Calculated properties

trigonal potassium sodium lead chloride KNaPbCl6 (P-31c, #163); r2SCAN+rVV10; average voltage vs. Li down to 1.5 V: 3.05 V; capacity for lithium uptake on discharge to 1.5 V: 222 mAh/g; relative volume change upon reaction with lithium down to 1.5 V: -1 %
orthorhombic lead zirconium fluoride PbZrF6 (Cmme, #67); r2SCAN+rVV10; average voltage vs. Li down to 1.5 V: 2.53 V; capacity for lithium uptake on discharge to 1.5 V: 130 mAh/g; relative volume change upon reaction with lithium down to 1.5 V: 12 %
orthorhombic cobalt vanadium oxide CoVO4 (Cmcm, #63), metal: Li, role: cathode, start: crystal; r2SCAN+U+rVV10 (remark: the crystal is unstable); average voltage vs. Li down to 1.5 V: 3.03 V